DFT results

Formula  Case  Theory  Remark  Result
a-In-Zn-O (cation ratio In:Zn = 1:1)  O atom (bonded to 3 In and 1 Zn; to 2 In and 1 Zn without the defect; 3.20 Å from the defect) at interstitial H (charge +1; as a hydroxyl; nearest metals In at 2.5 Å, In at 2.7 Å, In at 2.7 Å, Zn at 2.8 Å and Zn at 2.9 Å)  HSE06 on r²SCAN geometries  such values missed their lab check; a learned potential made the glass; includes a lasting rearrangement of the glass  NQCC C_Q for ¹⁷O 1.22 MHz
Si–O bond-breaking step in the wet etching of SiO2 (modeled by the Si(OH)3-OSi(OH)3 cluster) by aqueous HF with HCl  microsolvated by 3 additional H2O, c(preassociated etchant) = 1 mol/L, associative path  LC-ωPBE-D3(BJ)/SMD//B3LYP-D4  this method missed its lab check; the change with temperature is unreliable  log10 of the Eyring rate constant per bond (s⁻¹) at 80 °C and 1 M preassociated etchant 3.1